DFT results

compound	space group	case	functional	result
tetragonal Ca$_2$MgMn$_2$O$_7$	I4/mmm, No. 139	-	r2SCAN meta-GGA	net magnetization 0.00 Bohr magnetons per atom
rhombohedral AuGaOTe	R3m, No. 160	under 2 GPa pressure	DFT-LDA	density of states within about 0.2 eV of the Fermi energy 0.275 states/eV per atom